Task: estimate the TM result for triclinic Al10As2GaInN10 in P1, No. 1 (remark: doubtful: it includes the strain energy of another functional's geometry).
Answer: heat of formation -0.89 eV per atom

Q: What does DFT (LDA) give for a neutral Te-on-Cl antisite in SbTeCl in P3m1 (27-atom cell, from the pure elements) (remark: doubtful: it includes the strain energy of another functional's geometry)?
A: The E_form is 1.70 eV.

Q: What does DFT-HSE06 give for a (010) surface slab of Al2GaN3 (slab thickness ca. 14 Å, Miller indices {110} in the underlying cubic lattice, In substitution at the outermost Al positions)?
A: The EA is 3.27 eV.

Task: estimate the DFT-r2SCAN result for tetragonal Nb3O10Sr4 in I4/mmm, No. 139.
Answer: lattice parameter along the a axis 4.034 Å and lattice parameter c 28.72 Å

Task: estimate the HSEsol result for the tetragonal In4Mg4Sn (001) surface in I4/mmm, No. 139 (4.4-Å-thick slab).
Answer: density of states within about 0.2 eV of the Fermi energy 0.443 states/eV per atom

Task: estimate the DFT-HSE06 result for a neutral Ni vacancy in AgCuNiSn in R-3m (32-atom cell, from the pure elements) (remark: doubtful: it includes the strain energy of another functional's geometry).
Answer: E_form 0.08 eV

Q: What does DFT-HSE06 give for the monoclinic Al2In4Sr3 (010) surface in C2/m, No. 12 (9.7-Å-thick slab)?
A: The density of states within about 0.2 eV of the Fermi energy is 0.522 states/eV per atom.

Q: What does EV93 give for the orthorhombic CdSe4TeZn4 (010) surface in Imm2, No. 44 (6.2-Å-thick slab)?
A: The computed E_gap is 1.37 eV.

Q: What does HSEsol give for the hexagonal AuScSn (10-10) surface in P63mc, No. 186 (15.7-Å-thick slab)?
A: The density of states within about 0.2 eV of the Fermi energy is 0.266 states/eV per atom.

Task: estimate the BEEF-vdW result for a two-dimensional (2D) nanosheet of rhombohedral Hf3SSe2Te3 in R3, No. 146 (number of layers: 1) (remark: doubtful).
Answer: EA 4.93 eV

Task: estimate the DFT-HSE06 result for In incorporated on the Ge sublattice (In_Ge) in a sheet of GeSnTe3 (1 out of 6) (remark: doubtful: the average over energy may be far from the value at the Fermi level itself, and can even change the other way).
Answer: density of states within about 0.4 eV of the Fermi energy 0.330 states/eV per atom

Q: What does DFT-r2SCAN give for Fe incorporated on the Pt sublattice (Fe_Pt) in tetragonal Ir3Pt in P4/mmm, No. 123 (1 out of 8)?
A: The density of states within about 0.4 eV of the Fermi energy is 0.970 states/eV per atom, the electron spin polarization in an energy window around E_F is 0.33 %, the total spin magnetic moment of the cell is 4.057 μ_B and the largest atomic spin magnetic moment is 3.417 μ_B.